DFT results

crystal  space group  case  theory  result
GaNi₃Sc₃  Cmcm, #63  -  r2SCAN meta-GGA  ρ 5.64 g/cm³; E_compound − E_competing phases 34 meV atom⁻¹; crystal binding energy relative to isolated atoms 4.66 eV/atom; Fermi-level density of states 0.64 per eV per atom
B₁₂BeC₂  R3̄m, #166  non-spin-polarized  r2SCAN meta-GGA  ρ 2.43 g/cm³; crystal binding energy relative to isolated atoms 6.25 eV/atom; Fermi-level density of states 0.20 per eV per atom
C15b Cu₄MgSn  -  -  r2SCAN meta-GGA  ρ 7.73 g/cm³; E_compound − E_competing phases -23 meV atom⁻¹; crystal binding energy relative to isolated atoms 3.54 eV/atom; Fermi-level density of states 0.14 per eV per atom
GaPtY  Pnma, #62  -  r2SCAN meta-GGA  ρ 10.07 g/cm³; crystal binding energy relative to isolated atoms 5.42 eV/atom; Fermi-level density of states 0.521 per eV per atom
Ni₁₇Zr₂  P6₃/mmc, #194  -  r2SCAN meta-GGA  ρ 8.80 g/cm³; E_compound − E_competing phases 39 meV atom⁻¹; crystal binding energy relative to isolated atoms 4.91 eV/atom; Fermi-level density of states 0.973 per eV per atom
Ag₂OSc₄  I4/mmm, #139  -  r2SCAN meta-GGA  ρ 5.18 g/cm³; E_compound − E_competing phases 146 meV atom⁻¹; crystal binding energy relative to isolated atoms 4.51 eV/atom; Fermi-level density of states 0.88 per eV per atom
Se₃SrZr  Pnma, #62  -  r2SCAN meta-GGA  ρ 5.26 g/cm³; E_compound − E_competing phases 12 meV atom⁻¹; crystal binding energy relative to isolated atoms 4.90 eV/atom
AgF₂Li  R3̄m, #166  -  r²SCAN+rVV10  ρ 5.47 g/cm³; E_compound − E_competing phases 35 meV atom⁻¹; crystal binding energy relative to isolated atoms 3.79 eV/atom
AsFeTi  Pnma, #62  -  r2SCAN meta-GGA  ρ 7.00 g/cm³; E_compound − E_competing phases 38 meV atom⁻¹; crystal binding energy relative to isolated atoms 4.74 eV/atom; Fermi-level density of states 0.50 per eV per atom
As₂BeGe  I4̄2d, #122  -  r2SCAN meta-GGA  ρ 4.86 g/cm³; E_compound − E_competing phases -66 meV atom⁻¹; crystal binding energy relative to isolated atoms 3.60 eV/atom
CoRu₇  P6̄m2, #187  non-spin-polarized  r2SCAN meta-GGA  ρ 12.13 g/cm³; crystal binding energy relative to isolated atoms 6.02 eV/atom; Fermi-level density of states 0.955 per eV per atom
Cd₂OS  Pna2₁, #33  -  r²SCAN+U  ρ 5.59 g/cm³; E_compound − E_competing phases 54 meV atom⁻¹